With optB88-vdW, we obtain for ordered Si<sub>0.5</sub>Sn<sub>0.5</sub> [R-3m] a C<sub>33</sub> of 111.7 GPa and a C<sub>44</sub> of 31.48 GPa.